compound, space group, system, functional, remark, result
ordered GaSc₀.₅Al₁.₅N₂P, Cm, "(001) biaxial strain, ε = +2%", N12, -, strain energy per atom 6.988 meV atom⁻¹; direction-averaged in-plane stress σip (positive for tension) 3.990 GPa
In₂AlB₂N₅, Cm, -, DFT (r2SCAN), -, orientationally averaged effective hole mass (harmonic average) 1.078 m₀
RuRh₃Co₂, P3m1, -, PET-OMat-S (machine-learned potential), -, polycrystalline shear modulus in the Voigt-Reuss-Hill approximation 128.4 GPa; E_Hill 324.3 GPa; elastic constant C11 437.5 GPa; elastic constant C12 145.9 GPa; elastic constant C13 112.3 GPa; elastic constant C33 433.0 GPa
KGaBr₆, P1, -1% axial strain in the [001] direction, DFT (PBEsol), doubtful, effective mass of electrons 1.94 m₀